transition-state theory on r2SCAN+rVV10 gives the reaction [CH3O3S]* + HfCl4 → Cl* + [CH3O3S]HfCl3 at a full inhibitor layer of methanesulfonic acid (bound by MeSO3H + NH2* → CH3SO3* + NH3; 3.4 per nm²) on amorphous Si3N4 with 4.3 NH2 and 4.3 NH per nm² (1.16 nm² cell, gas at 10 Pa) (remark: not checked against measurements; its edge-sharing tetrahedra may be unusually reactive; one patch of a glass that a learned potential made; the slab has a lower form; with estimated vibrations) a −kB d ln k_des/d(1/T) of the gaseous product at 250 °C of 1.00 eV, a log10 A (s⁻¹) for desorption of the gaseous product at 250 °C of 19.3 and a 250 °C desorption rate constant of the gaseous product, as log10(k/s⁻¹) of 9.7.